Computed values

r2SCAN+rVV10 gives a FeNi(001) [P4/mmm]/KTaO3(100) [Pm-3m] junction (remark: this method failed a lab check: work of separation) a work of separation of 0.618 J/m².
r2SCAN+rVV10 predicts that a Ta(100) [Im-3m]/Cu(100) [Fm-3m] junction, coincidence cell 3 has a work of separation of 3.45 J/m², a d_min (film–substrate) of 2.50 Å and a work function of Ta minus that of Cu of -0.799 eV.